Simulation summary

DFT (r2SCAN) gives Tl2Fe3O3(SO4)2 [P321] a calculated energy band gap of 0.00 eV.
r²SCAN+U+rVV10 gives orthorhombic MnSnBr4 [P21212] a formation energy of -0.99 eV atom⁻¹.
DFT (r2SCAN) gives orthorhombic Ce3Ru7Si6 [Cmmm] a max. atomic moment of 0.95 Bohr magnetons, a saturation magnetic polarisation J_s of 0.12 T, a magnitude of the spin polarisation of the Fermi-level density of states of 37 % and a min(E_non-FM) − E_FM of 15 meV per magnetic atom.
r²SCAN+U predicts that orthorhombic Mo2SiO4 [Fddd] has a magnetic moment per atom of 0.00 Bohr magnetons per atom.
r²SCAN+U gives Rb2Li3Mn3O8 [F222] (remark: the magnetic order is undecided) a max. atomic moment of 3.01 Bohr magnetons, a saturation magnetic polarisation J_s of 0.08 T and a min(E_non-FM) − E_FM of -145.3 meV per magnetic atom.
DFT (PBE) predicts that cubic SmMgAu2 [Fm-3m] has a ρ of 10.83 g/cm^3, a decomposition energy (negative if stable) of -26 meV/atom and a Fermi-level density of states of 0.64 per eV per atom.
r²SCAN+rVV10 gives Heusler Ni2MnSn [Fm-3m] a shear modulus of elasticity of 48 GPa and an elastic modulus of 131 GPa.
r²SCAN+U gives MnTcO3 [R32] a formation energy of -1.85 eV atom⁻¹.
DFT (r2SCAN) predicts that monoclinic LiCo2Mn3O8 [C2/m] has a magnetic moment per atom of 0.29 Bohr magnetons per atom.
r²SCAN+rVV10 gives trigonal ordered Hg0.2Cd0.8Se [P3m1] a ρ of 6.08 g/cm^3, a decomposition energy (negative if stable) of 7 meV/atom and an atomisation energy per atom of 2.58 eV atom⁻¹.
HSEsol predicts that orthorhombic K2Li3InTe4 [Ibam] has a formation energy of -1.05 eV atom⁻¹.
HSEsol predicts that Ba2AgP [Fm-3m] has a magnetic moment per atom of 0.00 Bohr magnetons per atom.